Simulation summary

HSE06 predicts that C on O's site next to interstitial Cu in α-quartz SiO2 (P3221) (net spin 1 μB at charge +2 and 2 μB at charge +1) (remark: may be a broken-symmetry spin state; the spin is unsure; one vibration describes it poorly; such barriers missed their lab check, and real ones can be far lower) has a hole capture barrier Eb (classical, CCD, initial charge state q = +1) of 0.01 eV and a Marcus barrier for valence-band hole capture by the +1 charge state of 0.00 eV.